DFT results

hexagonal tantalum manganese germanide (Ta2Mn3Ge) [P63/mmc]
functional: r2SCAN
K0: 180 GPa

tetragonal Si12C13P [I-4]
functional: r2SCAN
K0: 230 GPa

Ba2BiAlO6 [Fm-3m]
functional: r2SCAN
K0: 146 GPa

tetragonal lanthanum copper beryllium carbide (LaCu2Be2C) [I4/mmm]
functional: r2SCAN
K0: 105 GPa

monoclinic platinum gallium oxide (Pt2Ga2O7) [C2/m]
functional: r2SCAN
K0: 120 GPa

orthorhombic lead oxide (PbO) [Ibam]
functional: r2SCAN
K0: 19 GPa
observed: PbO (phase not stated): bulk modulus = 23.1 GPa

Be7B3 [Im-3m]
functional: r2SCAN
K0: 153 GPa

Zn2AlPN4 [I-4]
functional: r2SCAN
K0: 204 GPa

BaZr2N3 [P-3m1]
functional: r2SCAN
K0: 167 GPa

Ni5Be4Si2 [P-3m1]
functional: r2SCAN
K0: 188 GPa

monoclinic HgCsSbTe3 [P21/c]
functional: r2SCAN
K0: 13 GPa

orthorhombic intermetallic BaIr2Be2 [Fddd]
functional: r2SCAN
K0: 106 GPa

cubic intermetallic ScNi [Pm-3m]
functional: r2SCAN+rVV10
K0: 120 GPa

antifluorite K2O [Fm-3m]
functional: r2SCAN
K0: 33 GPa

orthorhombic Pd2P3S [Pbcn]
functional: r2SCAN+rVV10
K0: 91 GPa

C15 Ni2Y
functional: r2SCAN
K0: 129 GPa

hexagonal hafnium titanium oxide (HfTi2O3) [P-6]
functional: r2SCAN+U
K0: 169 GPa

Cs3BiTe3 [P213]
functional: r2SCAN+rVV10
K0: 9 GPa

trigonal silver scandium telluride (AgScTe2) [P3m1]
functional: r2SCAN+rVV10
K0: 54 GPa

monoclinic GeSiB5 [C2]
functional: r2SCAN
K0: 160 GPa

triclinic Rb4TeO5 [P-1]
functional: r2SCAN
K0: 41 GPa

FeNi2Pt [Cmcm]
functional: r2SCAN
K0: 220 GPa

trigonal barium magnesium bismuth antimonide (Ba6Mg12Bi11Sb) [P31m]
functional: r2SCAN
K0: 36 GPa

monoclinic Sn3GeSe4 [Pm]
functional: r2SCAN+rVV10
K0: 30 GPa

rhombohedral magnesium scandium sulfide (MgScS2) [R-3m]
functional: r2SCAN
K0: 90 GPa

NaSbSe2 [R-3m]
functional: r2SCAN+rVV10
K0: 42 GPa

monoclinic thulium sulfide (Tm11S15) [C2/m]
functional: r2SCAN
K0: 65 GPa

orthorhombic cesium magnesium chloride (Cs2MgCl4) [Pnma]
functional: r2SCAN
K0: 12 GPa

PrYTe2 [R-3m]
functional: r2SCAN+rVV10
K0: 66 GPa

trigonal Na5AlP2O8F2 [P-3]
functional: r2SCAN
K0: 75 GPa

FeGdO3 perovskite
functional: r2SCAN+U
K0: 191 GPa
observed: bulk modulus = 182 GPa (FeGdO3-type perovskite, isothermal, from high-pressure compression)

orthorhombic lithium cadmium aluminum telluride (LiCd2AlTe4) [Pmn21]
functional: r2SCAN+rVV10
K0: 35 GPa